Q: What does DFT (PBEsol) give for monoclinic Ir5NiPd2Si8 in Cm, monoclinic?
A: The average distance from Ni to its 10 nearest neighbors is 2.564 angstrom and the average distance from Ir to its 10 nearest neighbors is 2.621 angstrom.